Calculated properties

Task: estimate the PET-OMat-S (machine-learned potential) result for TaRhCoZn (space group I-4m2).
Answer: elastic constant C44 103.6 GPa, Poisson's ratio (Hill average) 0.342, longitudinal speed of sound in a polycrystal 5.014 km/s, transverse speed of sound in a polycrystal 2.454 km/s and elastic Debye temperature 340.9 K

Q: What does SevenNet-0 (machine-learned potential) give for As₂CsRu₂ (space group #139)?
A: The elastic constant C44 is 9.40 GPa, the Poisson's ratio (Hill average) is 0.317, the longitudinal speed of sound in a polycrystal is 3.012 km/s, the transverse speed of sound in a polycrystal is 1.561 km/s and the elastic Debye temperature is 177.6 K.

Task: estimate the PET-OMat-S (machine-learned potential) result for NiAs-type zirconium monotelluride.
Answer: elastic constant C44 100.2 GPa, Poisson's ratio (Hill average) 0.241, longitudinal speed of sound in a polycrystal 4.855 km/s, transverse speed of sound in a polycrystal 2.838 km/s and elastic Debye temperature 324.6 K

Q: What does r2SCAN+D3(BJ) give for trigonal rubidium hexafluorogermanate?
A: The elastic constant C44 is 16.90 GPa, the Poisson's ratio (Hill average) is 0.277, the longitudinal speed of sound in a polycrystal is 3.669 km/s, the transverse speed of sound in a polycrystal is 2.038 km/s and the elastic Debye temperature is 272.4 K.

Q: What does PET-OMat-S (machine-learned potential) give for MnFe3 (space group I4/mmm)?
A: The elastic constant C44 is 128.1 GPa, the Poisson's ratio (Hill average) is 0.102, the longitudinal speed of sound in a polycrystal is 4.072 km/s, the transverse speed of sound in a polycrystal is 2.712 km/s and the elastic Debye temperature is 394.1 K.

Task: estimate the PET-MAD-S 1.6 (machine-learned potential) result for Pd₂ScZn₃ (space group #191).
Answer: elastic constant C44 45.74 GPa and Poisson's ratio (Hill average) 0.313

Q: What does MEAM (force field) give for CoFe₂Ni₄ (space group #160)?
A: The elastic constant C44 is 64.04 GPa, the Poisson's ratio (Hill average) is 0.321, the longitudinal speed of sound in a polycrystal is 5.852 km/s, the transverse speed of sound in a polycrystal is 3.003 km/s and the elastic Debye temperature is 447.0 K.

Q: What does PET-OMat-S (machine-learned potential) give for CoNi₅Pd (space group #160)?
A: The elastic constant C44 is 72.51 GPa, the Poisson's ratio (Hill average) is 0.309, the longitudinal speed of sound in a polycrystal is 5.746 km/s, the transverse speed of sound in a polycrystal is 3.022 km/s and the elastic Debye temperature is 445.0 K.

Q: What does PET-MAD-S 1.6+D3(BJ) (machine-learned potential) give for CdTe₇Zn₆ (space group #160)?
A: The elastic constant C44 is 18.82 GPa and the Poisson's ratio (Hill average) is 0.301.

Task: estimate the PET-OMAD-S (machine-learned potential) result for BiInPd₂Zr₂ (space group #122).
Answer: elastic constant C44 50.88 GPa, highest zone-centre vibration of the computed cell 201.2 cm⁻¹, Poisson's ratio (Hill average) 0.310, longitudinal speed of sound in a polycrystal 4.370 km/s, transverse speed of sound in a polycrystal 2.291 km/s and elastic Debye temperature 274.3 K

Task: estimate the PBEsol result for HgMgTe₄Zn₂ (space group #82).
Answer: elastic constant C44 23.61 GPa, Poisson's ratio (Hill average) 0.327, longitudinal speed of sound in a polycrystal 3.391 km/s, transverse speed of sound in a polycrystal 1.721 km/s and elastic Debye temperature 183.3 K

Task: estimate the PET-OMAD-S (machine-learned potential) result for Ag2Cu3 (space group I4/mmm).
Answer: elastic constant C44 71.74 GPa, Poisson's ratio (Hill average) 0.385, longitudinal speed of sound in a polycrystal 4.219 km/s, transverse speed of sound in a polycrystal 1.827 km/s and elastic Debye temperature 258.2 K

Task: estimate the MACE-MPA-0 (machine-learned potential) result for LaCuIn (space group P-62m).
Answer: elastic constant C44 39.95 GPa, Poisson's ratio (Hill average) 0.288, longitudinal speed of sound in a polycrystal 3.503 km/s, transverse speed of sound in a polycrystal 1.913 km/s and elastic Debye temperature 220.7 K

Q: What does MACE-MPA-0 (machine-learned potential) give for Hf6TiN7 (space group I4/mmm)?
A: The elastic constant C44 is 110.4 GPa and the Poisson's ratio (Hill average) is 0.296.

Q: What does PET-MAD-S 1.6 (machine-learned potential) give for Pt3AgGa2 (space group P4/mmm)?
A: The elastic constant C44 is 41.88 GPa, the Poisson's ratio (Hill average) is 0.378, the longitudinal speed of sound in a polycrystal is 3.724 km/s, the transverse speed of sound in a polycrystal is 1.652 km/s and the elastic Debye temperature is 224.0 K.

Q: What does PBEsol give for Ga₂In₃P₄Sb (space group #160)?
A: The elastic constant C44 is 25.85 GPa, the Poisson's ratio (Hill average) is 0.285, the Vickers hardness (empirical estimate) is 4.810 GPa, the longitudinal speed of sound in a polycrystal is 4.668 km/s, the transverse speed of sound in a polycrystal is 2.558 km/s and the elastic Debye temperature is 290.8 K.

Q: What does PET-OMAD-S+D3(BJ) (machine-learned potential) give for Cd₂S₂TeZn (space group #156)?
A: The elastic constant C44 is 13.02 GPa, the Poisson's ratio (Hill average) is 0.375, the longitudinal speed of sound in a polycrystal is 3.831 km/s, the transverse speed of sound in a polycrystal is 1.715 km/s and the elastic Debye temperature is 197.3 K.

Task: estimate the PET-OMat-S (machine-learned potential) result for GaNi₆Zn₈ (space group #148).
Answer: elastic constant C44 32.79 GPa, Poisson's ratio (Hill average) 0.337, longitudinal speed of sound in a polycrystal 4.681 km/s, transverse speed of sound in a polycrystal 2.319 km/s and elastic Debye temperature 321.4 K

Task: estimate the HSE06 result for chalcopyrite MgSiP2 (space group I-42d).
Answer: elastic constant C44 56.74 GPa, Poisson's ratio (Hill average) 0.295, longitudinal speed of sound in a polycrystal 7.574 km/s, transverse speed of sound in a polycrystal 4.084 km/s and elastic Debye temperature 494.1 K

Task: estimate the SevenNet-0 (machine-learned potential) result for Bi₂Ca₅O₂ (space group #123).
Answer: elastic constant C44 24.68 GPa, highest zone-centre vibration of the computed cell 364.4 cm⁻¹, Poisson's ratio (Hill average) 0.293, longitudinal speed of sound in a polycrystal 4.061 km/s, transverse speed of sound in a polycrystal 2.198 km/s and elastic Debye temperature 250.3 K

Q: What does PET-OMAD-S (machine-learned potential) give for C₄VWZr₂ (space group #160)?
A: The elastic constant C44 is 201.9 GPa, the Poisson's ratio (Hill average) is 0.236, the longitudinal speed of sound in a polycrystal is 7.537 km/s, the transverse speed of sound in a polycrystal is 4.431 km/s and the elastic Debye temperature is 658.0 K.

Q: What does GAM give for chalcopyrite As₂BeSi?
A: The elastic constant C44 is 70.70 GPa, the Poisson's ratio (Hill average) is 0.174, the longitudinal speed of sound in a polycrystal is 6.164 km/s, the transverse speed of sound in a polycrystal is 3.873 km/s and the elastic Debye temperature is 471.0 K.

Task: estimate the PET-OMat-S (machine-learned potential) result for Ni₈P (space group #139).
Answer: elastic constant C44 97.94 GPa, Poisson's ratio (Hill average) 0.367, longitudinal speed of sound in a polycrystal 5.715 km/s, transverse speed of sound in a polycrystal 2.622 km/s and elastic Debye temperature 399.9 K

Q: What does MACE-MPA-0 (machine-learned potential) give for GeS₂SiY₄ (space group #119)?
A: The elastic constant C44 is 28.02 GPa, the Poisson's ratio (Hill average) is 0.247, the longitudinal speed of sound in a polycrystal is 5.434 km/s, the transverse speed of sound in a polycrystal is 3.148 km/s and the elastic Debye temperature is 363.6 K.